Computed values

Crystal, Symmetry, System, Theory, N(E_F) [states/eV per atom], Fermi velocity averaged over the Fermi surface [10⁵ m/s], Total energy per atom referenced to zero strain [meV/atom], Mean in-plane stress σ_∥ (positive = tensile) [GPa]
BiPbPd, I4mm, "(001) in-plane biaxial strain of +1.5%, no out-of-plane cell relaxation", PBE+D3(BJ), 0.439, 8.437, 4.851, 2.072